{"formula": "Hf2C", "sg": "Fd-3m", "xc": "r²SCAN", "single-crystal elastic constant C11 [GPa]": 206, "single-crystal elastic constant C12 [GPa]": 126, "single-crystal elastic constant C44 [GPa]": 122}
{"formula": "ScAgZnAl", "sg": "F-43m", "xc": "r²SCAN", "single-crystal elastic constant C11 [GPa]": 126, "single-crystal elastic constant C12 [GPa]": 87.0, "single-crystal elastic constant C44 [GPa]": 64.0}
{"formula": "C11H11BF2O3S", "sg": "P-1", "xc": "r2SCAN+rVV10", "single-crystal elastic constant C44 [GPa]": 5.3, "single-crystal elastic constant C55 [GPa]": 8.9, "single-crystal elastic constant C66 [GPa]": 4.0, "single-crystal elastic constant C14 [GPa]": 0.2, "single-crystal elastic constant C15 [GPa]": 4.9, "single-crystal elastic constant C16 [GPa]": 0.2}
{"formula": "ReCa3O6", "sg": "P2_1/c", "xc": "r²SCAN", "single-crystal elastic constant C44 [GPa]": 60.2, "single-crystal elastic constant C55 [GPa]": 56.3, "single-crystal elastic constant C66 [GPa]": 68.9, "single-crystal elastic constant C15 [GPa]": -0.7, "single-crystal elastic constant C25 [GPa]": 12.5, "single-crystal elastic constant C35 [GPa]": -11.8}
{"formula": "Zn8Mg4La", "sg": "I4/mmm", "xc": "r²SCAN", "single-crystal elastic constant C11 [GPa]": 138, "single-crystal elastic constant C12 [GPa]": 19.6, "single-crystal elastic constant C13 [GPa]": 41.5, "single-crystal elastic constant C33 [GPa]": 140, "single-crystal elastic constant C44 [GPa]": 55.3, "single-crystal elastic constant C66 [GPa]": 35.3}
{"formula": "Hf2Cr3Ir", "sg": "P63/mmc", "xc": "r²SCAN", "single-crystal elastic constant C11 [GPa]": 222, "single-crystal elastic constant C12 [GPa]": 87.7, "single-crystal elastic constant C13 [GPa]": 90.0, "single-crystal elastic constant C33 [GPa]": 301, "single-crystal elastic constant C44 [GPa]": 93.1}
{"formula": "TiK2TeS2", "sg": "Cmcm", "xc": "r2SCAN+rVV10", "single-crystal elastic constant C11 [GPa]": 34.7, "single-crystal elastic constant C12 [GPa]": 16.0, "single-crystal elastic constant C13 [GPa]": 10.4, "single-crystal elastic constant C22 [GPa]": 49.3, "single-crystal elastic constant C23 [GPa]": 19.5, "single-crystal elastic constant C33 [GPa]": 77.3}
{"formula": "Pd13Si2", "sg": "P-1", "xc": "r²SCAN", "single-crystal elastic constant C44 [GPa]": 64.3, "single-crystal elastic constant C55 [GPa]": 39.0, "single-crystal elastic constant C66 [GPa]": 44.6, "single-crystal elastic constant C14 [GPa]": -6.5, "single-crystal elastic constant C15 [GPa]": 32.2, "single-crystal elastic constant C16 [GPa]": -14.5}
{"formula": "Ga3Ir2Sc3", "sg": "P-62m", "xc": "r²SCAN", "single-crystal elastic constant C11 [GPa]": 157, "single-crystal elastic constant C12 [GPa]": 95.8, "single-crystal elastic constant C13 [GPa]": 100, "single-crystal elastic constant C33 [GPa]": 99.7, "single-crystal elastic constant C44 [GPa]": 72.8}
{"formula": "AuCu2Pt3", "sg": "P-3m1", "xc": "r²SCAN", "single-crystal elastic constant C11 [GPa]": 348, "single-crystal elastic constant C12 [GPa]": 161, "single-crystal elastic constant C13 [GPa]": 153, "single-crystal elastic constant C33 [GPa]": 295, "single-crystal elastic constant C44 [GPa]": 36.4, "single-crystal elastic constant C14 [GPa]": 13.2}
{"formula": "V2CaO4", "sg": "R3m", "xc": "r2SCAN+U", "single-crystal elastic constant C11 [GPa]": 201, "single-crystal elastic constant C12 [GPa]": 116, "single-crystal elastic constant C13 [GPa]": 113, "single-crystal elastic constant C33 [GPa]": 272, "single-crystal elastic constant C44 [GPa]": 45.4, "single-crystal elastic constant C14 [GPa]": 12.2}
{"formula": "EuSc3(BO3)4", "sg": "C2/c", "xc": "r²SCAN", "remark": "elastically unstable", "single-crystal elastic constant C11 [GPa]": 168, "single-crystal elastic constant C12 [GPa]": 135, "single-crystal elastic constant C13 [GPa]": 117, "single-crystal elastic constant C22 [GPa]": 326, "single-crystal elastic constant C23 [GPa]": 98.6, "single-crystal elastic constant C33 [GPa]": 230}
{"formula": "Cu2InSeS2", "sg": "Cc", "xc": "r²SCAN", "single-crystal elastic constant C11 [GPa]": 115, "single-crystal elastic constant C12 [GPa]": 57.1, "single-crystal elastic constant C13 [GPa]": 50.9, "single-crystal elastic constant C22 [GPa]": 111, "single-crystal elastic constant C23 [GPa]": 54.0, "single-crystal elastic constant C33 [GPa]": 116}
{"formula": "Pd2TiMg", "sg": "P4/mmm", "xc": "r²SCAN", "single-crystal elastic constant C11 [GPa]": 118, "single-crystal elastic constant C12 [GPa]": 105, "single-crystal elastic constant C13 [GPa]": 96.3, "single-crystal elastic constant C33 [GPa]": 133, "single-crystal elastic constant C44 [GPa]": 54.0, "single-crystal elastic constant C66 [GPa]": 61.8}
{"formula": "TiAl (titanium aluminide)", "sg": "Cmcm", "xc": "r²SCAN", "single-crystal elastic constant C11 [GPa]": 199, "single-crystal elastic constant C12 [GPa]": 62.6, "single-crystal elastic constant C13 [GPa]": 85.7, "single-crystal elastic constant C22 [GPa]": 240, "single-crystal elastic constant C23 [GPa]": 69.4, "single-crystal elastic constant C33 [GPa]": 225}
{"formula": "ZnCa2SrO4", "sg": "Cmcm", "xc": "r²SCAN", "single-crystal elastic constant C44 [GPa]": 33.5, "single-crystal elastic constant C55 [GPa]": 62.0, "single-crystal elastic constant C66 [GPa]": 67.5}